Computed values

formula	case	functional	Si–Si distance to the leaving group [Å]	imaginary-mode frequency ν_i (magnitude) [1/cm]	d(Si–O) of the forming bond [Å]	angle θ between the incipient bond and the bond to the leaving group (LG) [°]
first transition state in the aqueous cleavage of the Si-Si bond of SiH3-SiH3 (a cluster model of silicon) by OH⁻	4 further explicit waters, etchant at 1 mol/L, associative path; at this point: Si-O forms	B3LYP-D4/C-PCM	2.339	106	2.313	80